r2SCAN+rVV10 run on adsorbate-free Co(0001), surface Co atom (bonded to 9 Co, and to F of the adsorbate; 0.1 Å above the adsorbate-free surface's top heavy atom; one of 7 alike) beside reacted SF6 (split into F4S (on Co) and 2 × F (on Co)), adsorbed at a surface density of 1.19 × 10¹⁴ per cm² (remark: other products may be lower) finished: shortest Co–Co bond length = 2.39 Å, largest bond length d(Co–Co) = 2.55 Å, length of the Co-F bond to the adsorbed species = 2.07 Å